Computed values

| formula | space group | method | bulk resistivity at room temperature [μΩ cm] |
|---|---|---|---|
| tetragonal yttrium titanium germanide (YTiGe) | I4/mmm, #139 | PBEsol | 76.0 |
| Heusler Co$_2$FeGe | Fm$\bar{3}$m, #225 | PBEsol | 7.5 |